{"compound": "gaseous Ru(EtCp)2⁺", "system": "doublet, cation of: bis(ethylcyclopentadienyl)ruthenium", "method": "ωB97X-D3(BJ)", "minimum center–ligand bond length r(Ru–C) [angstrom]": 2.170, "max. central atom-ligand distance d(Ru-C) [angstrom]": 2.268, "EtCp-Ru-EtCp angle [degrees]": 178}
{"compound": "gaseous Ru(CO)3(PMe3)", "system": "name: tricarbonyl(trimethylphosphine)ruthenium", "method": "ωB97X-D3(BJ)", "minimum center–ligand bond length r(Ru–C) [angstrom]": 1.887, "max. central atom-ligand distance d(Ru-C) [angstrom]": 1.924, "Ru–P interatomic distance [angstrom]": 2.334, "minimum bond angle θ(C–Ru–C) [degrees]": 93, "largest angle subtended at Ru by two C atoms [degrees]": 133, "smallest C–Ru–P bond angle [degrees]": 88}
{"compound": "gaseous Ru(EtCp)", "system": "name: (ethylcyclopentadienyl)ruthenium", "method": "ωB97X-D3(BJ)", "minimum center–ligand bond length r(Ru–C) [angstrom]": 2.087, "max. central atom-ligand distance d(Ru-C) [angstrom]": 2.168}
{"compound": "gaseous Ru(cod)(CO)⁻", "system": "doublet, anion of: carbonyl(1,5-cyclooctadiene)ruthenium", "method": "ωB97X-D3(BJ)", "minimum center–ligand bond length r(Ru–C) [angstrom]": 1.873, "max. central atom-ligand distance d(Ru-C) [angstrom]": 2.133, "C-Ru-cod angle [degrees]": 130}
{"compound": "gaseous Ru(C2H4)(CO)2⁺", "system": "doublet, cation of: dicarbonyl(ethylene)ruthenium", "method": "ωB97X-D3(BJ)", "minimum center–ligand bond length r(Ru–C) [angstrom]": 1.844, "max. central atom-ligand distance d(Ru-C) [angstrom]": 2.283, "θ_C-Ru-C [degrees]": 89, "smallest C-Ru-C2H4 angle [degrees]": 94, "largest C-Ru-C2H4 angle [degrees]": 177}
{"compound": "gaseous Ru(MeCp)⁺", "system": "singlet, cation of: (methylcyclopentadienyl)ruthenium", "method": "ωB97X-D3(BJ)", "minimum center–ligand bond length r(Ru–C) [angstrom]": 2.087, "max. central atom-ligand distance d(Ru-C) [angstrom]": 2.099}
{"compound": "gaseous Ru(MeCp)(NH2)⁻", "system": "doublet, anion of: amido(methylcyclopentadienyl)ruthenium", "method": "ωB97X-D3(BJ)", "minimum center–ligand bond length r(Ru–C) [angstrom]": 2.125, "max. central atom-ligand distance d(Ru-C) [angstrom]": 2.223, "Ru–N interatomic distance [angstrom]": 1.974, "MeCp-Ru-N angle [degrees]": 154}
{"compound": "gaseous RuEt(CO)", "system": "name: carbonyl(ethyl)ruthenium", "method": "ωB97X-D3(BJ)", "minimum center–ligand bond length r(Ru–C) [angstrom]": 1.825, "max. central atom-ligand distance d(Ru-C) [angstrom]": 2.004, "θ_C-Ru-C [degrees]": 100}
{"compound": "gaseous Ru(PhEt)(cod)", "system": "PhEt: ethylbenzene, cod: 1,5-cyclooctadiene", "method": "PBE0-D3(BJ)", "shortest Ru-C bond length (center to ligand) [angstrom]": 2.124, "longest ruthenium-carbon distance from centre to ligand [angstrom]": 2.260, "partial charge on the central Ru from IAO population analysis [e]": 0.60, "Bader charge of the central Ru atom [e]": 0.62}
{"compound": "gaseous Ru(CO)(CNMe)", "system": "name: carbonyl(methyl isocyanide)ruthenium", "method": "ωB97X-D3(BJ)", "remark": "a ground state's spin is unsure", "minimum center–ligand bond length r(Ru–C) [angstrom]": 1.781, "max. central atom-ligand distance d(Ru-C) [angstrom]": 1.816, "θ_C-Ru-C [degrees]": 87}
{"compound": "gaseous Ru(PhEt)(dmbd)⁻", "system": "doublet, anion of: (2,3-dimethylbutadiene)(ethylbenzene)ruthenium", "method": "ωB97X-D3(BJ)", "remark": "the ion is at best metastable", "minimum center–ligand bond length r(Ru–C) [angstrom]": 2.090, "max. central atom-ligand distance d(Ru-C) [angstrom]": 2.624, "PhEt-Ru-dmbd angle [degrees]": 175}
{"compound": "gaseous Ru(CO)2(NH3)⁻", "system": "doublet, anion of: amminedicarbonylruthenium", "method": "ωB97X-D3(BJ)", "minimum center–ligand bond length r(Ru–C) [angstrom]": 1.804, "max. central atom-ligand distance d(Ru-C) [angstrom]": 1.815, "Ru–N interatomic distance [angstrom]": 2.228, "θ_C-Ru-C [degrees]": 91, "smallest C–Ru–N bond angle [degrees]": 99, "largest C–Ru–N bond angle [degrees]": 170}
{"compound": "gaseous Ru(chd)(CO)3⁺", "system": "doublet, cation of: tricarbonyl(1,3-cyclohexadiene)ruthenium", "method": "ωB97X-D3(BJ)", "minimum center–ligand bond length r(Ru–C) [angstrom]": 1.938, "max. central atom-ligand distance d(Ru-C) [angstrom]": 2.314, "minimum bond angle θ(C–Ru–C) [degrees]": 93, "largest angle subtended at Ru by two C atoms [degrees]": 95, "smallest C-Ru-chd angle [degrees]": 107, "largest C-Ru-chd angle [degrees]": 129}
{"compound": "gaseous Ru(C2Me2)(CO)3⁺", "system": "doublet, cation of: (2-butyne)tricarbonylruthenium", "method": "ωB97X-D3(BJ)", "minimum center–ligand bond length r(Ru–C) [angstrom]": 1.938, "max. central atom-ligand distance d(Ru-C) [angstrom]": 2.335, "minimum bond angle θ(C–Ru–C) [degrees]": 92, "largest angle subtended at Ru by two C atoms [degrees]": 177, "smallest C-Ru-C2Me2 angle [degrees]": 88, "largest C-Ru-C2Me2 angle [degrees]": 180}
{"compound": "gaseous Ru(CO)3(NMe3)", "system": "name: tricarbonyl(trimethylamine)ruthenium", "method": "ωB97X-D3(BJ)", "minimum center–ligand bond length r(Ru–C) [angstrom]": 1.861, "max. central atom-ligand distance d(Ru-C) [angstrom]": 1.899, "Ru–N interatomic distance [angstrom]": 2.213, "minimum bond angle θ(C–Ru–C) [degrees]": 90, "largest angle subtended at Ru by two C atoms [degrees]": 136, "smallest C–Ru–N bond angle [degrees]": 94}
{"compound": "gaseous Ru(CO)2(N2)", "system": "name: dicarbonyl(dinitrogen)ruthenium", "method": "ωB97X-D3(BJ)", "minimum center–ligand bond length r(Ru–C) [angstrom]": 1.796, "max. central atom-ligand distance d(Ru-C) [angstrom]": 1.865, "r(Ru-N) (center to ligand) [angstrom]": 2.065, "θ_C-Ru-C [degrees]": 86, "smallest C–Ru–N bond angle [degrees]": 93, "largest C–Ru–N bond angle [degrees]": 179}
{"compound": "gaseous RuCp(SiH3)(CO)2", "method": "PBE0-D3(BJ)", "shortest Ru-C bond length (center to ligand) [angstrom]": 1.859, "longest ruthenium-carbon distance from centre to ligand [angstrom]": 2.275, "distance from the central Ru to the ligand Si atom [angstrom]": 2.386, "partial charge on the central Ru from IAO population analysis [e]": 0.50, "Bader charge of the central Ru atom [e]": 0.33}
{"compound": "gaseous Ru(C6H6)(chd)⁻", "system": "doublet, anion of: (benzene)(1,3-cyclohexadiene)ruthenium", "method": "ωB97X-D3(BJ)", "remark": "more diffuse functions might bind the anion more; the ion is at best metastable", "minimum center–ligand bond length r(Ru–C) [angstrom]": 2.093, "max. central atom-ligand distance d(Ru-C) [angstrom]": 2.615, "C6H6-Ru-chd angle [degrees]": 176}
{"compound": "gaseous Ru(C6H6)⁺", "system": "doublet, cation of: (benzene)ruthenium", "method": "ωB97X-D3(BJ)", "minimum center–ligand bond length r(Ru–C) [angstrom]": 2.146, "max. central atom-ligand distance d(Ru-C) [angstrom]": 2.258}
{"compound": "gaseous Ru(cod)(CO)3", "system": "cod: 1,5-cyclooctadiene", "method": "PBE0-D3(BJ)", "shortest Ru-C distance from center to ligand [angstrom]": 1.879, "maximum ruthenium-carbon bond distance, central atom to ligand [angstrom]": 2.299, "q(Ru) from IAO population analysis, central atom [e]": 0.62, "Bader charge on the central Ru [e]": 0.71}
{"compound": "gaseous Ru(iPrCp)2⁺", "system": "doublet, cation of: bis(isopropylcyclopentadienyl)ruthenium", "method": "ωB97X-D3(BJ)", "minimum center–ligand bond length r(Ru–C) [angstrom]": 2.166, "max. central atom-ligand distance d(Ru-C) [angstrom]": 2.263, "iPrCp-Ru-iPrCp angle [degrees]": 179}
{"compound": "gaseous Ru(CO)3(CNMe)", "system": "name: tricarbonyl(methyl isocyanide)ruthenium", "method": "ωB97X-D3(BJ)", "minimum center–ligand bond length r(Ru–C) [angstrom]": 1.902, "max. central atom-ligand distance d(Ru-C) [angstrom]": 2.019, "minimum bond angle θ(C–Ru–C) [degrees]": 91, "largest angle subtended at Ru by two C atoms [degrees]": 173}
{"compound": "gaseous RuCp(SiH3)(CO)⁺", "system": "doublet, cation of: carbonyl(cyclopentadienyl)(silyl)ruthenium", "method": "ωB97X-D3(BJ)", "minimum center–ligand bond length r(Ru–C) [angstrom]": 1.921, "max. central atom-ligand distance d(Ru-C) [angstrom]": 2.283, "Ru–Si interatomic distance [angstrom]": 2.230, "angle between the Ru–C bond and the Ru–Cp centroid vector [degrees]": 129, "∠C–Ru–Si [degrees]": 86, "Cp(centroid)–Ru–Si [degrees]": 124}
{"compound": "gaseous Ru(CO)5⁻", "system": "doublet, anion of: pentacarbonylruthenium", "method": "ωB97X-D3(BJ)", "minimum center–ligand bond length r(Ru–C) [angstrom]": 1.900, "max. central atom-ligand distance d(Ru-C) [angstrom]": 2.201, "minimum bond angle θ(C–Ru–C) [degrees]": 84, "largest angle subtended at Ru by two C atoms [degrees]": 179}